First-principles data

* MgSiO3 (amorphous), reaction Si-O + HF → Si-F + H-O of one molecule with one Si-O bond, at one typical 1.62 Å bond of the attacked SiO4 unit, leaving O shared by 1 Si and 2 Mg, its other bonds at 98° and 130° to this one: PBE0-D3(BJ) on r2SCAN+rVV10 geometries (remark: barely checked against measurements; a learned potential made the glass; other bonds change too; probably about 0.2 eV too low, to judge by coupled cluster on molecules; the search is unsure in glasses with a metal; the highest of 2 saddles) E_TS (vs. free gas + empty glass) 1.49 eV
* amorphous SiO2 with 4.1 OH/nm², reaction O-H* + AlCl3 → O-AlCl2* + HCl at a full inhibitor layer of (dimethylamino)trimethylsilane (bound by SiMe3(NMe2) + H* → SiC3H9* + C2H7N; 2.8 per nm²), less one molecule per cell,, 1.45 nm² supercell: optB88-vdW//r2SCAN+rVV10 (remark: not checked against measurements; one patch of a glass that a learned potential made; the slab has a lower form) energy of the transition state with respect to the separated reactants -0.83 eV, activation barrier from the adsorbed state 0.65 eV, E_TS(inhibited) − E_TS(uninhibited), each at its best site 0.25 eV, ΔE_rxn (separated reactants → adsorbed products) -1.39 eV, net reaction energy with reactants and products at infinite separation -0.95 eV
* bare TiN(100) slab, reaction [C4H9S]* + MoCp2H2 → H* + [C4H9S]MoH(C5H5)2 (MoCp2H2 = bis(cyclopentadienyl)dihydridomolybdenum) at a full inhibitor layer of butanethiol (bound by BuSH → C4H9S* + ½ H2; 5.6 per nm²), less one molecule per cell,, 1.78 nm² supercell: r2SCAN+rVV10 (remark: not checked against measurements; a higher saddle may lie on the way; from a constrained structure, not a true saddle; the reference layer relaxed to a lower form) energy of the transition state with respect to the separated reactants 2.26 eV, activation barrier from the adsorbed state 2.76 eV
* SiO2 (amorphous, Si:OH = 6:1, model formula Si36O75H6), reaction Si-OH + H2 → Si-H + H2O of one molecule with one Si-OH bond, local environment of one typical 1.62 Å bond: 4 O around the attacked Si, 1 H and 1 Si on the leaving O, whose remaining bond makes 116° with that bond: r2SCAN on r2SCAN+rVV10 geometries (remark: barely checked against measurements; the glass is a bond-switching model; probably about 0.2 eV too low, to judge by coupled cluster on molecules) E_TS (vs. free gas + empty glass) 2.36 eV, activation energy relative to the molecule's lowest-energy state next to the bond 2.14 eV
* amorphous TiO2 with 4.1 OH per nm², reaction O-H* + Ti(NMe2)4 → O-Ti(NMe2)3* + HNMe2 (Ti(NMe2)4 = tetrakis(dimethylamido)titanium) at a full inhibitor layer of acetic acid (bound by AcOH + OH* → C2H3O2* + H2O; 4.1 per nm²), less one molecule per cell,, 1.46 nm² cell: rev-vdW-DF2//r2SCAN+rVV10 (remark: not checked against measurements; from a constrained structure, not a true saddle; one patch of a glass that a learned potential made) energy of the transition state with respect to the separated reactants -0.71 eV
* amorphous HfO2 with 6.7 OH/nm², reaction O-H* + HfCp2Me2 → O-Hf(C5H5)2Me* + CH4 (HfCp2Me2 = bis(cyclopentadienyl)dimethylhafnium) at a full inhibitor layer of trimethoxy(propyl)silane (bound by Si(nPr)(OMe)3 + H* → SiC5H13O2* + CH4O; 2.5 per nm²), 1.19 nm² supercell: HSE06-D3(BJ)//r2SCAN+rVV10 (remark: not checked against measurements; from a constrained structure, not a true saddle; one patch of a glass that a learned potential made) energy of the transition state with respect to the separated reactants 3.04 eV, activation barrier from the adsorbed state 3.77 eV, E_TS(inhibited) − E_TS(uninhibited), each at its best site 3.52 eV
* amorphous Al2O3 with 7.2 OH/nm², reaction [C2H5O]* + Mo(cht)(CO)3 → [C2H5O]Mo(cht)(CO)2* + CO (Mo(cht)(CO)3 = tricarbonyl(cycloheptatriene)molybdenum) at a full inhibitor layer of ethanol (bound by EtOH + OH* → C2H5O* + H2O; 5.4 per nm²), less one molecule per cell,, 1.11 nm² supercell: ωB97M-V//r2SCAN+rVV10 (remark: not checked against measurements; a spectator ligand has slipped on or left its metal; from a constrained structure, not a true saddle; one patch of a glass that a learned potential made; the slab has a lower form) energy of the transition state with respect to the separated reactants 0.12 eV, activation barrier from the adsorbed state 1.14 eV
* clean Ru(0001) surface, reaction [S]* + HfCp(NMe2)3 → NMe2* + [S]Hf(C5H5)(NMe2)2* (HfCp(NMe2)3 = (cyclopentadienyl)tris(dimethylamido)hafnium) at a full inhibitor layer of benzenethiol (bound by PhSH → C6H5* + S* + ½ H2; 1.9 per nm²), 1.57 nm² supercell: optB88-vdW//r2SCAN+rVV10 (remark: not checked against measurements; from a constrained structure, not a true saddle) energy of the transition state with respect to the separated reactants 0.67 eV, activation barrier from the adsorbed state 1.74 eV